- Pt2Si (Pnnm): DFT-PBEsol formation energy -0.49 eV/atom [lab value: Pt2Si (I4/mmm): formation enthalpy -213 kJ/mol (298 K)]